First-principles data

- amorphous SiO2 surface with an OH density of 4.1 nm⁻², reaction O-H* + O-Si(OEt)3* → (O)2Si(OEt)2* + EtOH (later ligand exchange; following O-H* + Si(OEt)4 → O-Si(OEt)3* + EtOH; the grafted Si is bonded to one O of the surface), lateral cell area of 1.45 nm²: transition-state theory on ωB97M-V//r2SCAN+rVV10 with a CCSD(T) cluster correction (remark: r2SCAN+rVV10 missed its lab check on barriers; one patch of a glass that a learned potential made) log10 of the rate coefficient for crossing the barrier, in s⁻¹, at 100 °C -5.3, log10 of the rate coefficient for crossing the barrier, in s⁻¹, at 200 °C -1.7, log10 of the rate coefficient for crossing the barrier, in s⁻¹, at 300 °C 0.6, log10 of the rate coefficient for crossing the barrier, in s⁻¹, at 400 °C 2.3
- m-HfO2(001) surface hydroxylated with 7.6 bridge-bonded OH per nm², reaction O-H* + AlMe2Cl → O-AlMeCl* + CH4 (first ligand exchange), lateral cell area of 1.06 nm²: transition-state theory on r2SCAN+rVV10 (remark: this method missed its lab check on barriers) log10[k(100 °C)/s⁻¹], starting from the adsorbed state 8.4, log10[k(200 °C)/s⁻¹], starting from the adsorbed state 9.3, log10[k(300 °C)/s⁻¹], starting from the adsorbed state 9.9, log10[k(400 °C)/s⁻¹], starting from the adsorbed state 10.3
- Si(111) surface with each topmost Si atom bonded to one H atom, etch step (*Si)GeCl3 → *SiCl + GeCl2(g) (GeCl2 leaving), 1.15 nm² slab model: transition-state theory on RPBE//r2SCAN+rVV10 (remark: r2SCAN+rVV10 missed its lab check on barriers) log10 rate constant for passage through the transition state (s⁻¹, T = 25 °C) -4.2, log10 rate constant for passage through the transition state (s⁻¹, T = 250 °C) 3.3, log10 rate constant for passage through the transition state (s⁻¹, T = 600 °C) 7.2
- otherwise clean 1 ML Ge/Si(001)-(2×1), reaction Cl* + H* → HCl(g) (recombinative desorption) at the two atoms of one dimer (Ge-Cl and Ge-H), lateral cell area of 2.36 nm²: transition-state theory on r2SCAN+rVV10 (remark: this method missed its lab check on barriers; the products lie above the transition state) log10 of the rate coefficient for crossing the barrier, in s⁻¹, at 400 °C 1.2, log10 of the rate coefficient for crossing the barrier, in s⁻¹, at 600 °C 3.9, log10 of the rate coefficient for crossing the barrier, in s⁻¹, at 800 °C 5.7, log10 of the rate coefficient for crossing the barrier, in s⁻¹, at 1000 °C 6.9
- clean (10-10) face of GaN, reaction NH3(g) → NH2* + H* (dissociative adsorption; NH2 goes to the Ga atom and H to the N atom) at two bonded surface atoms (bare Ga and bare N), lateral cell area of 1.32 nm²: transition-state theory on ωB97M-V//r2SCAN+rVV10 (remark: r2SCAN+rVV10 missed its lab check on barriers) log10[k(700 °C)/s⁻¹], starting from the adsorbed state 9.0, log10[k(900 °C)/s⁻¹], starting from the adsorbed state 9.7, log10[k(1100 °C)/s⁻¹], starting from the adsorbed state 10.3
- otherwise bare Ge(001)-(2×1) strained −1.5% in plane, reaction Cl* + H* → HCl(g) (recombinative desorption) at neighbouring atoms of two dimers in one row (Ge-Cl and Ge-H), lateral cell area of 2.48 nm²: transition-state theory on r2SCAN+rVV10 (remark: this method missed its lab check on barriers; the products lie above the transition state) log10 of the rate coefficient for crossing the barrier, in s⁻¹, at 300 °C 1.4, log10 of the rate coefficient for crossing the barrier, in s⁻¹, at 400 °C 3.1, log10 of the rate coefficient for crossing the barrier, in s⁻¹, at 500 °C 4.4
- α-Al2O3(0001), hydroxylated, 15.3 bridging OH groups/nm², reaction O-H* + Ta(NMe2)5 → O-Ta(NMe2)4* + HNMe2 (first ligand exchange), lateral cell area of 1.37 nm²: transition-state theory on HSE06-D3(BJ)//r2SCAN+rVV10 (remark: r2SCAN+rVV10 missed its lab check on barriers) log10[k(100 °C)/s⁻¹], starting from the adsorbed state -3.6, log10[k(200 °C)/s⁻¹], starting from the adsorbed state 0.0, log10[k(300 °C)/s⁻¹], starting from the adsorbed state 2.3, log10[k(400 °C)/s⁻¹], starting from the adsorbed state 3.9